Compound & Space group & Case & Theory & Poisson's ratio (Hill average) & Longitudinal speed of sound in a polycrystal [km/s] & Transverse speed of sound in a polycrystal [km/s] & Elastic Debye temperature [K] \\
\hline
NbCo4Al intermetallic & #216 & - & r2SCAN meta-GGA & 0.318 & 6.702 & 3.464 & 506.2 \\
filled β-cristobalite-type CsTaN2 & - & - & optB88-vdW & 0.361 & 4.920 & 2.292 & 273.6 \\
MgScIr4 intermetallic & #216 & using the MgYIr4 cell parameters & r2SCAN meta-GGA & 0.380 & 4.319 & 1.902 & 247.7 \\
antifluorite Rb2O & Fm-3m & - & HSE06 hybrid DFT & 0.344 & 3.119 & 1.522 & 172.0 \\